DFT results

corundum-type indium oxide (space group R-3c, #167), (10-11) face, 4.6 Å film by DFT-PBE => EA 4.82 eV [measured: In2O3 (Ia-3): electron affinity 4.45 eV]
Al4As3Sb (space group Cm), (010) surface, 8.2 Å film by DFT (r2SCAN) => EA 4.13 eV
Zn2SSe (space group P6_3mc, #186), (10-10) face, 3.4 Å film by DFT-PBE => EA 3.55 eV
MgZn3O4 (space group R3m), (11-20) surface, 8.1 Å film by HSEsol => EA 3.79 eV
InCu3O2 (space group R-3m), (0001) surface, 13.0 Å film by DFT (LDA) => EA 4.35 eV
CdO (space group Fm-3m), (001) surface, 4.7 Å film by DFT-PBE => EA 4.90 eV
tin dioxide (SnO2) (space group P3_221, #154), (0001) face, 8.5 Å film by DFT (LDA) => EA 5.83 eV [measured: SnO2 (rutile, P42/mnm): electron affinity 4.5 eV (approximate, from conduction band minimum versus vacuum)]
TiCrO4 (space group Pmn21), (100) surface, 8.7 Å film by DFT-PBEsol => EA 5.30 eV
AlInGa4P4As2 (space group Cm), (010) surface, 5.9 Å film by DFT-PBE => EA 5.00 eV
AlCuLi2As2 (space group R3m, #160), (11-20) face, 8.3 Å film by PW91 => EA 3.41 eV
scandium tantalate (ScTaO4) (space group C2/m, #12), (001) face, 6.5 Å film by DFT-PBEsol => EA 2.76 eV
In2TeSe (space group R3m, #160), 2D sheet, 2 layers by r2SCAN+D3(BJ) (remark: doubtful) => EA 4.12 eV
InAlO3 (space group R3m), (11-20) surface, 11.4 Å film by DFT (r2SCAN) => EA 4.45 eV
B1 magnesium oxide, (110) face, 7.4 Å film by DFT-PBE => EA 2.64 eV [measured: MgO (Fm-3m): electron affinity 1.2 eV]
tetragonal hafnium oxide, (100) face, 8.9 Å film by RPBE => EA 1.66 eV [measured: HfO2 (phase not stated): electron affinity 2.5 eV]
ScCsF4 (space group I-4m2, #119), (100) face, 4.1 Å film by optB88-vdW => EA 2.01 eV